Calculated properties

PBEsol ΔSCF on r2SCAN+rVV10 geometries predicts that a C atom (in C2H5; bonded to 3 H and C) of reacted AlEt3 (split into C4H10Al (on O) and C2H5 (on Si)) on dried amorphous SiO2, with strained, exposed Si and 1.4 free OH per nm² (coverage 0.69 per nm²) (remark: its lab check passed, but had no case like this; one small patch, and a learned potential made the glass; the surface is metastable, as it has a lower form; other products may be lower) has a C 1s core-electron binding energy (CEBE) from the adsorbate-free substrate's vacuum level on a scale anchored to one measured line of 290.59 eV.

r2SCAN ΔSCF on r2SCAN+rVV10 geometries gives a C atom (bonded to 3 H and Si; one of 2 alike) of intact adsorbed SiMe2(NMe2)2 on Mo(110) slab with a p(2×1) array of O adatoms in threefold-coordinated hollows (½ monolayer) (coverage 0.89 per nm²) (remark: its lab check passed, but had no case like this; the hole is probably overscreened in this small cell) an EB(C 1s) (EF = 0, calibrated to one experimental line) of 283.98 eV.

PBEsol ΔSCF on r2SCAN+rVV10 geometries gives a C atom (bonded to H, 2 C and Co; one of 5 alike) of intact adsorbed CoCp(CO)2 on (2×2)-O_hcp/Ru(0001) at θ_O = 0.25 (coverage 0.99 per nm²) (remark: its lab check passed, but had no case like this) an EB(C 1s) (EF = 0, calibrated to one experimental line) of 284.57 eV.

PBEsol ΔSCF on r2SCAN+rVV10 geometries gives a C atom (in C12H31N4W; bonded to 3 H and N; 0.6 Å above the adsorbate-free surface's top heavy atom; one of 3 alike) of reacted W(NtBu)2(NMe2)2 (turned into C12H31N4W (with H from the slab, on O)) on amorphous Al2O3 surface with OH at an areal density of 7.2 nm⁻² (coverage 0.45 per nm²) (remark: its lab check passed, but had no case like this; one small patch, and a learned potential made the glass; the surface is metastable, as it has a lower form; other products may be lower) a C 1s core-electron binding energy (CEBE) from the adsorbate-free substrate's vacuum level on a scale anchored to one measured line of 290.53 eV.

PBEsol ΔSCF on r2SCAN+rVV10 geometries predicts that a C atom (bonded to 2 H, C and Zn, and to Ru of the surface; one of 2 alike) of intact adsorbed ZnEt2 on clean RuAl(110) (coverage 1.00 per nm²) (remark: its lab check passed, but had no case like this; at best metastable, as a reacted form is lower) has an EB(C 1s) (EF = 0, calibrated to one experimental line) of 283.82 eV.

RPBE ΔSCF on r2SCAN+rVV10 geometries gives a C atom (in CH3; bonded to 3 H, and to O of the surface) of reacted AlMe2Cl (split into CH3AlCl (on Ir and O) and CH3 (on O)) on (111) surface of iridium with 25% of its fcc hollows occupied by oxygen in a 2×2 superstructure (coverage 0.98 per nm²) (remark: its lab check passed, but had no case like this; other products may be lower) an EB(C 1s) (EF = 0, calibrated to one experimental line) of 285.45 eV.

HSE06 ΔSCF on r2SCAN+rVV10 geometries gives a C atom (in C9H24HfN3; bonded to 2 H, N and C; one of 3 alike) of the adsorbed product of the step Hf(NEtMe)4 → Hf(NEtMe)3* + NEtMe* on pristine p(2×2)-reconstructed Si(100) with buckled dimers (coverage 0.85 per nm²) (remark: its lab check passed, but had no case like this; the product may have lower forms) a C 1s core-electron binding energy (CEBE) from the adsorbate-free substrate's vacuum level on a scale anchored to one measured line of 291.01 eV.

HSE06 ΔSCF on r2SCAN+rVV10 geometries predicts that a C atom (in C7H11HfN; bonded to H, 2 C and Hf; one of 5 alike) of the adsorbed product of the step O-H* + O-Hf(C5H5)(NMe2)2* → (O)2Hf(C5H5)(NMe2)* + HNMe2 (earlier: HfCp(NMe2)3 binds at O-H and loses NMe2 as HNMe2) on surface-hydroxylated m-HfO2(-111) (2.3 OH_t and 2.3 OH_br per nm²) (coverage 0.76 per nm²) (remark: its lab check passed, but had no case like this; the product may have lower forms) has a C 1s core-electron binding energy (CEBE) from the adsorbate-free substrate's vacuum level on a scale anchored to one measured line of 289.58 eV.

PBEsol ΔSCF on r2SCAN+rVV10 geometries predicts that a C atom (bonded to F and 2 C, and to Zn of the surface) of intact adsorbed hexafluorobutadiene on InGaZnO4 (amorphous, bare surface) (coverage 0.86 per nm²) (remark: its lab check passed, but had no case like this; one small patch, and a learned potential made the glass; a bond of the surface opens) has a C 1s core-electron binding energy (CEBE) from the adsorbate-free substrate's vacuum level on a scale anchored to one measured line of 292.06 eV.